Simulation summary

## MgZnCdO<sub>3</sub> (Cm)
GGA-PBEsol results
remark: doubtful: it includes the strain energy of another functional's geometry
excess enthalpy over a mechanical mixture of Cm MgZn<sub>2</sub>O<sub>3</sub> and Cm MgCd<sub>2</sub>O<sub>3</sub>: -0.863 meV atom⁻¹